At the optB86b-vdW on r²SCAN geometries level, a substitutional palladium impurity at the titanium site (Pd_Ti) in TiC (titanium carbide) (Fm-3m, #225) (remark: not checked against measurements) shows a Pd impurity formation energy, referenced to bulk Pd and bulk Ti of 4.99 eV. At the optB86b-vdW on r²SCAN geometries level, a substitutional manganese impurity at the niobium site (Mn_Nb) in NbN (niobium nitride) (P-6m2, #187) (rich limits from the elemental reference phases or the onset of spontaneous vacancy formation, neglecting secondary compound phases) (remark: not checked against measurements) shows a Mn impurity formation energy in the Nb-rich limit, referenced to bulk Mn of 2.35 eV and a Mn impurity formation energy in the N-rich limit, referenced to bulk Mn of -0.32 eV. At the optB86b-vdW on r²SCAN geometries level, a substitutional osmium impurity at the nickel site (Os_Ni) in Ni2Si (dinickel silicide) (Pnma, #62) (lowest of the nonequivalent sites, elemental-reference or zero-vacancy-energy bounds for the rich limits, equilibrium with other compounds disregarded) (remark: not checked against measurements) shows an Os impurity formation energy in the Ni-rich limit, referenced to bulk Os of 0.75 eV and an Os impurity formation energy in the Si-rich limit, referenced to bulk Os of -0.05 eV. According to r2SCAN, phosphorus in an interstitial position (P_i) in MoN (molybdenum mononitride) (Pnma, #62) (most stable configuration, P on the site of a displaced N atom, 6 Mo and 7 N neighboring P, host N left off lattice positions, P from PH3 with H2 evolution) (remark: not checked against measurements; the defect's cell may have distorted, which slightly raises its energy; the small cell strains the interstitial, raising its energy) has an E_sol (no ZPE) of 4.57 eV and a ZPE-corrected solution energy of 4.41 eV. According to optB86b-vdW on r²SCAN geometries, interstitial Re in ZrB2 (P6/mmm) (remark: not checked against measurements; may not be converged with the cell's size; it pushes an atom of B off its site) has a heat of solution of Re from bulk rhenium of 10.84 eV. According to rev-vdW-DF2 on r²SCAN+rVV10 geometries, one HCl molecule in amorphous phase of GeSe2 (lowest-energy solute site in one amorphous cell, centred 3.39 Å from the nearest atom of the solute-free host, minimum solute–host separation r(H–Se) = 2.34 Å) (remark: not checked against measurements; a learned potential made the glass) has a solution energy (relative to the free gas, negative if bound) of -0.46 eV. At the PBEsol on rescaled r²SCAN geometries level, interstitial B in Au (Fm-3m) (most stable site, B next to 6 Au, B taken from B2H6 with release of H2) (remark: the same calculation in r2SCAN missed its lab check on heats of solution) shows an E_sol (no ZPE) of 1.65 eV and an energy of solution corrected for zero-point vibrations using r2SCAN frequencies of 1.30 eV. According to RPBE on r²SCAN geometries, a substitutional bismuth impurity at the molybdenum site (Bi_Mo) in Mo3Si (trimolybdenum silicide) (Pm-3n, #223) (remark: not checked against measurements) has a Bi impurity formation energy, referenced to bulk Bi and bulk Mo of 4.96 eV. According to DD-PBE0 on r²SCAN geometries, Ag interstitial in a-Al2O3 (charge state q = -1, electron chemical potential at midgap, average over the cells' most stable sites) (remark: not checked against measurements; a learned potential made the glass; the glass settled further in some cells) has a dissolution energy with respect to a free Ag atom of 1.99 eV. According to optB86b-vdW on r²SCAN geometries, gold in an interstitial position (Au_i) in NbSi2 (niobium disilicide) (P6222, #180) (remark: not checked against measurements) has a heat of solution of Au from bulk gold of 3.95 eV. According to HSE06 on r²SCAN geometries, an extra Rh atom in silicon-rich hydrogenated amorphous silicon nitride (SiN:H) with 13% H (charge -1, Fermi level at mid-gap, mean over cells' lowest sites) (remark: not checked against measurements; the glass is a bond-switching model) has a dissolution energy with respect to a free Rh atom of -4.38 eV. According to RPBE on r²SCAN geometries, a substitutional silver impurity at the ruthenium site (Ag_Ru) in Ru2Al3 (I4/mmm, #139) (remark: not checked against measurements) has an Ag impurity formation energy, referenced to bulk Ag and bulk Ru of 1.49 eV. At the optB86b-vdW on r²SCAN geometries level, Mn at the C position in NbC (Fm-3m, #225) (remark: not checked against measurements) shows a solution energy of Mn relative to bulk Mn and diamond of 4.24 eV. According to RPBE on r²SCAN geometries, Ag interstitial in a-Ru72B28 (initially placed in the largest voids and relaxed, averaged over sites) (remark: not checked against measurements; a learned potential made the glass) has an insertion energy relative to bulk Ag of 2.23 eV and a solution energy at the transition state of the lowest-barrier hop (bulk Ag reference) of 4.23 eV. At the DD-PBE0 on r²SCAN geometries level, Ir interstitial in a-MgAl2O4 (charge state 0, averaged over the lowest-energy site in each cell) (remark: not checked against measurements; a learned potential made the glass) shows a dissolution energy with respect to a free Ir atom of -1.77 eV. According to PBEsol on r²SCAN geometries, Cr on Si's site in TiSi (Pnma) (remark: not checked against measurements) has a Cr impurity formation energy, referenced to bulk Cr and bulk Si of 2.60 eV.